DFT results

Task: estimate the PBEsol on HSE06 geometries result for N incorporated on the O sublattice paired with a vacancy on the Al sublattice in θ-aluminum(III) oxide [C2/m] (charge +3, spin 1/2, on the Al site with 4 O at a mean 1.77 Å and the O site with 3 Al at a mean 1.83 Å, about Cs symmetry, nucleus: O with 1 N at 1.34 Å and 3 Al at 2.15 to 2.17 Å, 1.34 Å from the atom with the most spin).
Answer: isotropic ¹⁷O hyperfine coupling a -27.3 MHz, axial ¹⁷O hyperfine coupling b (A∥ = a + 2b) -25.0 MHz, quadrupole coupling eQVzz/h of ¹⁷O -13.8 MHz and net spin on the atom (in its Voronoi cell) 0.133 electrons

Task: estimate the PBEsol on HSE06 geometries result for Rh incorporated on the Hf sublattice in baddeleyite-type hafnium(IV) oxide (charge +1, spin 1, about C1 symmetry, nucleus: O with 1 Rh at 1.90 Å and 2 Hf at 2.09 to 2.17 Å, 1.9 Å from the atom with the most spin).
Answer: isotropic ¹⁷O hyperfine coupling a -4.14 MHz, axial ¹⁷O hyperfine coupling b (A∥ = a + 2b) -11.4 MHz, quadrupole coupling eQVzz/h of ¹⁷O -5.63 MHz and net spin on the atom (in its Voronoi cell) 0.142 electrons

Task: estimate the r2SCAN on HSE06 geometries result for Pd incorporated on the Zr sublattice in baddeleyite (zirconium(IV) oxide) (charge +2, spin 1, about C1 symmetry, nucleus: O with 3 Zr at 2.03 to 2.22 Å, 2.72 Å from the atom with the most spin) (remark: a lower, rearranged state exists; in a test radical the isotropic part was over 25% off the all-electron value).
Answer: isotropic ¹⁷O hyperfine coupling a -7.29 MHz and axial ¹⁷O hyperfine coupling b (A∥ = a + 2b) -6.35 MHz

Task: estimate the DD-PBE0 on HSE06 geometries result for Re incorporated on the Ga sublattice in β-gallium sesquioxide (charge +2, spin 1, on the Ga site with 6 O at a mean 2.00 Å, about C1 symmetry, nucleus: O with 2 Ga at 1.87 to 2.01 Å and 1 Re at 1.98 Å, 1.98 Å from the atom with the most spin).
Answer: isotropic ¹⁷O hyperfine coupling a -4.87 MHz, axial ¹⁷O hyperfine coupling b (A∥ = a + 2b) -6.22 MHz, quadrupole coupling eQVzz/h of ¹⁷O 5.07 MHz and net spin on the atom (in its Voronoi cell) 0.130 electrons